Within GGA-PBE, neutral Cr_Si in a sheet of chromium silicon telluride (supercell size: 30 atoms) is found to have a thickness between the outermost atoms of 3.496 angstrom, a mean radial shift ⟨Δr⟩ of the defect's first neighbours (negative if inward) of -0.071 angstrom and a maximum host-atom displacement of 0.494 angstrom.
Neutral Rh_Ir (site 1 of 2) in Ir3Rh [I4/mmm, No. 139] (supercell size: 32 atoms) was studied in LDA, where its DOS near E_F (about ±0.4 eV) equals 1.032 states/eV per atom.
The (11-20) surface of SnSi3 [P3m1] (6.0 Å film, hydrogen-capped) was studied in r²SCAN, where its surface formation energy with respect to the bulk and H2 molecules equals 0.121 J m⁻².
Within r²SCAN, an Al2GaB3N3P3(10-10) slab [P31m, No. 157] (9.6 Å slab) (remark: doubtful: it includes the strain energy of another functional's geometry) is found to have a specific surface energy of 1.4 J m⁻².
Within GGA-PBE, Mn3Pd3SiGe2 [P-62m, No. 189] is found to have a DOS near E_F (about ±0.4 eV) of 0.429 states/eV per atom, a near-E_F spin polarization of -55.48 % and a largest atomic spin magnetic moment of 3.123 Bohr magnetons.
a BaHg(110) slab [Pm-3m, No. 221] (11.6 Å slab) was studied in GGA-PBE, where its DOS near E_F (about ±0.2 eV) equals 0.841 states/eV per atom.
NiAgCu2 [P-3m1, No. 164] was studied in EAM (force field) (remark: without LO-TO splitting), where its highest-frequency Γ mode without LO–TO splitting equals 263 cm-1.
a PtSeTe(010) slab [Cm, No. 8] (3.9 Å slab) was studied in r²SCAN, where its work function φ equals 4.6 eV.